MgNiGeO4(100) surface (Pnma) by r2SCAN+U => IP 4.9 eV
Rb2LiPO4(010) surface (Cmc21) by r2SCAN+rVV10 => IP 4.0 eV
weberite-type Y3TaO7(011) surface (C2221) by r²SCAN => IP 6.4 eV
Ba2La2Se5(100) surface (Cmce) by r²SCAN => IP 2.9 eV